According to derived from the RPA on the spins' coupling (on r2SCAN+U's orbitals), triclinic Ra$_2$Cu$_2$VF$_{12}$ in No. 2 (remark: too small to rank the orders) has a RPA stabilisation of the most favourable antiparallel state with respect to the ferromagnet of 3 meV per magnetic atom. According to derived from the RPA on the spins' coupling (on r2SCAN+U's orbitals), monoclinic BaCaFe$_4$O$_7$ in No. 9 has a RPA stabilisation of the most favourable antiparallel state with respect to the ferromagnet of 133 meV per magnetic atom. At the derived from the RPA on the spins' coupling (on r2SCAN+U's orbitals) level, triclinic MnP$_4$O$_{11}$ in No. 2 (remark: too small to rank the orders) shows a RPA stabilisation of the most favourable antiparallel state with respect to the ferromagnet of 0.0 meV per magnetic atom. According to derived from the RPA on the spins' coupling (on r2SCAN+U's orbitals), triclinic Fe$_2$P$_2$O$_7$ in No. 2 (remark: too small to rank the orders) has a RPA stabilisation of the most favourable antiparallel state with respect to the ferromagnet of 1 meV per magnetic atom. At the derived from the RPA on the spins' coupling (on r2SCAN+U's orbitals) level, rhombohedral GaMoF$_6$ in No. 148 (remark: too small to rank the orders) shows a RPA stabilisation of the most favourable antiparallel state with respect to the ferromagnet of 1 meV per magnetic atom. According to derived from the RPA on the spins' coupling (on r2SCAN+U's orbitals), monoclinic Mn$_2$Sb$_2$O$_7$ in No. 12 (remark: too small to rank the orders) has a RPA stabilisation of the most favourable antiparallel state with respect to the ferromagnet of 2.2 meV per magnetic atom. At the derived from the RPA on the spins' coupling (on r2SCAN+U's orbitals) level, CoC4H2O4·3H2O in P-1 (remark: too small to rank the orders) shows a RPA stabilisation of the most favourable antiparallel state with respect to the ferromagnet of 0.0 meV per magnetic atom. According to derived from the RPA on the spins' coupling (on r2SCAN+U's orbitals), orthorhombic Li$_3$VF$_6$ in No. 33 (remark: too small to rank the orders) has a RPA stabilisation of the most favourable antiparallel state with respect to the ferromagnet of 0.1 meV per magnetic atom. According to derived from the RPA on the spins' coupling (on r2SCAN+U's orbitals), Ca(VO)2(PO4)2 in Fdd2 (remark: too small to rank the orders) has a RPA stabilisation of the most favourable antiparallel state with respect to the ferromagnet of 0.0 meV per magnetic atom. According to derived from the RPA on the spins' coupling (on r2SCAN+U's orbitals), monoclinic Na$_2$MnO$_3$ in No. 12 has a RPA stabilisation of the most favourable antiparallel state with respect to the ferromagnet of 29 meV per magnetic atom. According to derived from the RPA on the spins' coupling (on r2SCAN+U's orbitals), tetragonal Ba$_3$FeSbO$_7$ in No. 107 has a RPA stabilisation of the most favourable antiparallel state with respect to the ferromagnet of 143 meV per magnetic atom. At the derived from the RPA on the spins' coupling (on r2SCAN+U's orbitals) level, CuHfF6 in C2/m (remark: too small to rank the orders) shows a RPA stabilisation of the most favourable antiparallel state with respect to the ferromagnet of -1.3 meV per magnetic atom.